Simulation summary

We ran transition-state theory on ωB97M(2)//PBE0-D3(BJ) on the gas-phase reaction Nb(OiPr)5 + NH3 → Nb(NH2)(OiPr)4 + iPrOH (remark: not checked against measurements; the saddle lies below the separated products; the barrier from the reactants' complex may be much higher) and found that its log10 of the rate per molecule in s⁻¹ under 100 Pa of the co-reactant (200 °C) is -1.1, its log10 of the rate per molecule in s⁻¹ under 100 Pa of the co-reactant (300 °C) is -0.7 and its log10 of the rate per molecule in s⁻¹ under 100 Pa of the co-reactant (400 °C) is -0.4.
When Re on Mo's site in 3R-MoS2 [R3m] is calculated with DD-RSH-CAM (remark: spin-orbit coupling matters here, and is left out; less sure for a partly filled d or f shell; a less sure level), the transition level above valence band (+1/0) is 0.98 eV and the transition level below conduction band (+1/0) is 0.41 eV.
We ran transition-state theory on rev-vdW-DF2//r2SCAN+rVV10 on (tert-butylimido)tris(dimethylamido)tantalum adsorbed on a full inhibitor layer of aniline (bound by aniline → C6H6N* + ½ H2; 1.9 per nm²), less one molecule per cell, on clean Ru(0001) (surface cell area 1.57 nm²) (remark: not checked against measurements; with estimated vibrations) and found that its Arrhenius activation energy of molecular desorption (250 °C) is 2.34 eV, its log10 of the rate constant of molecular desorption in s⁻¹ (150 °C) is -4.2, its log10 of the rate constant of molecular desorption in s⁻¹ (250 °C) is 1.1 and its log10 of the rate constant of molecular desorption in s⁻¹ (350 °C) is 4.7.
We ran ωB97M-V//ωB97X-D3(BJ) on gaseous HfBr4 (name: hafnium tetrabromide) and found that its Hf 5d share of the extra electron's orbital in the relaxed anion is 62 %, its Hf 6s share of the extra electron's orbital in the relaxed anion is 14 %, its Br 4p share of the extra electron's orbital in the relaxed anion is 13 %, its share of the extra electron's orbital in the relaxed anion that lies outside the free atoms' occupied shells is 10 % and its root-mean-square radius of the extra electron's orbital in the relaxed anion is 1.8 Å.